Computed values

Compound & Symmetry & Case & Method & Result & observed \\
\hline
cadmium sulphide & #1 & neutral vacant Cd site (site 3 of 6), 36 atoms/cell & rev-vdW-DF2 & calculated widest gap near the Fermi level 0.924 eV; calculated gap between filled and empty levels 0.000 eV & undoped CdS (P63mc): band gap = 2.42 eV (bulk) \\
Nb$_{2}$W & #139 & (001) face, film thickness 14.6 Å & r2SCAN & surface energy 2.60 J/m2 & - \\
Hf$_{4}$RhCu & #123 & (101) face, film thickness 12.2 Å & HSE06 & work function 3.15 eV & - \\
LaCu$_{2}$InO$_{4}$ & #164 & (11-20) face, film thickness 5.4 Å & HSE06 & mean distance to the nearest neighbour 1.905 Å; distance between the film's outermost nuclei 3.734 Å; shortest distance between two atoms 1.792 Å & - \\
Sr5Ge3 & I4/mcm & Ga substituting for Ge (8-fold site), 1 in 12 & r2SCAN & density of states within about 0.4 eV of the Fermi level 0.581 states/eV per atom & - \\
BaInSb & #62 & - & PET-OMAD-S (machine-learned potential) & shear modulus (Hill average) 17.04 GPa; Young's modulus (Hill average) 43.36 GPa; Poisson's ratio (Hill average) 0.273; longitudinal speed of sound in a polycrystal 3.051 km/s; transverse speed of sound in a polycrystal 1.706 km/s; elastic Debye temperature 172.3 K & - \\
MgCd3SSe3 & Cm & - & r2SCAN & mean electron effective mass 0.15 m_e & - \\
Cu2GeTe3 & Fdd2 & neutral Te vacancy (site 3 of 3), 24-atom cell & r2SCAN & mean outward shift of the defect site's first shell of neighbours 0.052 Å; largest shift of a host atom 0.578 Å & - \\